Computed values

PdPtIn$_2$F$_{12}$ (space group No. 12) / SevenNet-0 (machine-learned potential) (remark: doubtful: it includes the strain energy of another functional's geometry) / enthalpy of mixing ΔH$_{mix}$ from the C2/m end members PtInF$_6$ and PdInF$_6$ 12.32 meV per atom